Cu1 Ge3 Sr1 (Fmm2, #42) / HSE06 / computed VBM–CBM gap: 0.00 eV
Ge1 Ir1 Se1 (P2<sub>1</sub>, #4), (100) surface plane, 11.2 Å film / PBEsol / computed VBM–CBM gap: 0.00 eV
Cr1 W1 (Imma, #74), (001) surface plane, 4.3 Å film / LDA / computed VBM–CBM gap: 0.00 eV
Al4 Np1 (Imma, #74), (100) surface plane, 8.8 Å film / PBEsol+D3(BJ) (remark: not the ground state) / computed VBM–CBM gap: 0.00 eV
IrRh2Pt (P4/mmm), (110) surface, 3.8 Å film / PBEsol / computed VBM–CBM gap: 0.00 eV
Co3 Ga1 Ti2 (P-3m1, #164), (10-10) surface plane, 10.6 Å film / r²SCAN+rVV10 (remark: doubtful) / computed VBM–CBM gap: 0.00 eV
ZrVSe4 (P21), (100) surface, 11.1 Å film / HSEsol / computed VBM–CBM gap: 0.00 eV
CaLa2O2, (101) film, about 12 Å thick (on the ordered crystal's own axes), with Nd for the outermost La / PBEsol / computed VBM–CBM gap: 0.00 eV
MnFe3Co (Imm2), (100) surface, 3.6 Å film / HISS / computed VBM–CBM gap: 0.00 eV
Ni3 Ti1 Zn2 (P4/mmm, #123), (101) surface plane, 10.5 Å film / PBEsol / computed VBM–CBM gap: 0.00 eV
C1 I2 Y2 (P-3m1, #164), two-dimensional structure, 1 layer / rVV10 / computed VBM–CBM gap: 0.54 eV
cobalt sulfarsenide (Pmn2<sub>1</sub>, #31) / HISS / computed VBM–CBM gap: 1.24 eV; vs measured: CoAsS (cobaltite, Pca21): band gap = 0.75 eV (298 K)